Computed values

With r²SCAN, we obtain for hexagonal Pd2BiSb in No. 187 an average DOS within approximately ±0.2 eV of the Fermi level of 0.453 states/eV per atom and a Fermi velocity averaged over the Fermi surface of 8.293 10⁵ m/s.